DFT results

HfCl4 adsorbed on a full inhibitor layer of octylphosphonic acid (bound by OctPO3H2 + OH* → PC8H18O3* + H2O; 4.1 per nm²), less one molecule per cell, on amorphous SiO2 with 4.1 OH per nm² (1.45 nm² cell) was studied in transition-state theory on HSE06-D3(BJ)//r2SCAN+rVV10 (remark: not checked against measurements; it binds more strongly between the inhibitors; one patch of a glass that a learned potential made; rates may be too high at low temperature; the reference layer relaxed to a lower form; the slab has a lower form; with estimated vibrations), where its molecular desorption activation energy from the local Arrhenius slope at 250 °C equals 0.63 eV, its log10(k_des/s⁻¹) for molecular desorption at 150 °C equals 8.9, its log10(k_des/s⁻¹) for molecular desorption at 250 °C equals 10.4 and its log10(k_des/s⁻¹) for molecular desorption at 350 °C equals 11.3.
Within transition-state theory on rev-vdW-DF2//r2SCAN+rVV10, H2O adsorbed on a full inhibitor layer of butanoic acid (bound by nPrCOOH → C4H7O2* + ½ H2; 6.3 per nm²) on clean Ru(0001) (slab cell with a surface area of 1.57 nm²) (remark: r2SCAN+rVV10 missed its lab check on layers' densities and losses; includes a rearrangement of the surface) is found to have a molecular desorption activation energy from the local Arrhenius slope at 250 °C of 0.69 eV, a log10(k_des/s⁻¹) for molecular desorption at 150 °C of 9.0, a log10(k_des/s⁻¹) for molecular desorption at 250 °C of 10.6, a log10(k_des/s⁻¹) for molecular desorption at 350 °C of 11.7 and a log10(k_des/s⁻¹) for molecular desorption at 450 °C of 12.4.
Tris(methylcyclopentadienyl)yttrium adsorbed on amorphous HfO2 with 6.7 OH per nm² (1.19 nm² cell) was studied in transition-state theory on optB88-vdW//r2SCAN+rVV10 (remark: not checked against measurements; crowded by its periodic images; one patch of a glass that a learned potential made), where its molecular desorption activation energy from the local Arrhenius slope at 250 °C equals 1.53 eV, its log10(k_des/s⁻¹) for molecular desorption at 150 °C equals 1.5, its log10(k_des/s⁻¹) for molecular desorption at 250 °C equals 5.0, its log10(k_des/s⁻¹) for molecular desorption at 350 °C equals 7.3 and its log10(k_des/s⁻¹) for molecular desorption at 450 °C equals 9.0.
MoCl5 adsorbed on a full inhibitor layer of pinacolborane (bound by HBpin → BC6H12O2* + ½ H2; 2.7 per nm²), less one molecule per cell, on clean W(110) (slab cell with a surface area of 1.48 nm²) was studied in transition-state theory on rev-vdW-DF2//r2SCAN+rVV10 (remark: not checked against measurements; with estimated vibrations), where its molecular desorption activation energy from the local Arrhenius slope at 400 °C equals 6.03 eV, its log10(k_des/s⁻¹) for molecular desorption at 250 °C equals -39.4, its log10(k_des/s⁻¹) for molecular desorption at 400 °C equals -26.5 and its log10(k_des/s⁻¹) for molecular desorption at 550 °C equals -18.2.